Calculated properties

We ran r2SCAN+rVV10 on BaIr (space group R3̄m) and found that its atomic volume is 35.5 Å³/atom.

When In₄Te₃Se (space group P2/c) is calculated with r2SCAN+rVV10, the atomic volume is 28.4 Å³/atom.

When a random solid solution of BaAl₂GeSi (space group I4/mmm) is calculated with r²SCAN, the atomic volume is 23.4 Å³/atom.

When a random solid solution of Mg₀.₃₇₈Zn₀.₆₂₂Te (space group F4̄3m) is calculated with r2SCAN+rVV10, the atomic volume is 30.0 Å³/atom.